Calculated properties

rev-vdW-DF2 predicts that cyclo[C(CH2)CHCHCHCH] adsorbed on Sc/Si-terminated ScSi(010) (axes c < a < b) has a shortest adsorbate-to-substrate C–Sc bond distance of 2.29 Å and a maximum C–C bond distance in the adsorbate of 1.47 Å. rev-vdW-DF2 predicts that Al(CH3CH(CH2)CH3)3I adsorbed on the Al/Sc-terminated Al3Sc(111) surface (remark: an adsorbate has partly split) has a shortest adsorbate-to-substrate C–Sc bond distance of 2.74 Å, a shortest adsorbate-to-substrate H–Sc bond distance of 2.24 Å, a shortest adsorbate-to-substrate I–Sc bond distance of 2.99 Å, a shortest adsorbate-to-substrate I–Al bond distance of 2.99 Å, a longest Al-C bond length in the adsorbate of 2.03 Å and a maximum C–C bond distance in the adsorbate of 1.54 Å.